DFT results

1. HCl adsorbed on Rh(111) precovered with 6.0 N per nm², 1.01 nm² cell: rev-vdW-DF2 (remark: the layer has a lower arrangement that the search missed) shortest adsorbate-to-substrate Cl–Rh bond distance 2.56 Å, Cl–H bond length in the adsorbate 1.32 Å